Simulation summary

When orthorhombic AgCu (Pmmn) is calculated with PET-OMAD-S (machine-learned potential), the heat of formation is 0.12 eV/atom.
When tetragonal Cu<sub>4</sub>Zn<sub>5</sub> (I4/mmm) is calculated with SG4, the heat of formation is -0.08 eV/atom.
When tetragonal CaGaPt<sub>2</sub>Ti (I-4m2) is calculated with PET-MAD-S 1.6 (machine-learned potential), the heat of formation is -0.98 eV/atom.
We ran RPA@r2SCAN on trigonal C<sub>3</sub>TaTiW (P3m1) and found that its heat of formation is -0.54 eV/atom.
When orthorhombic Ge<sub>4</sub>LuNb (Amm2) is calculated with HSE06, the heat of formation is -0.44 eV/atom.
We ran PBEsol on tetragonal Ni<sub>2</sub>ZnZr (P4/mmm) and found that its heat of formation is -0.32 eV/atom.
When monoclinic BaIn<sub>2</sub>SeTe<sub>3</sub> (C2) is calculated with PBEsol, the heat of formation is -0.80 eV/atom.
We ran optPBE-vdW on trigonal InSSbSe<sub>2</sub> (P3m1) and found that its heat of formation is -0.43 eV/atom.